Simulation summary

formula & space group & method & remark & result \\
\hline
ZnCoZr & P$\bar{6}$2m & HSE06 & doubtful: it relaxed to a cell whose proportions differ from the given one's by over 8% & density of states within about 0.4 eV of the Fermi energy 0.535 states/eV per atom \\
Al$_3$CoTi$_2$ & P6$_3$/mmc & HSE06 & - & density of states within about 0.4 eV of the Fermi energy 0.339 states/eV per atom; spin polarisation in the vicinity of the Fermi level -11.05 %; highest spin moment of any atom 1.694 Bohr magnetons \\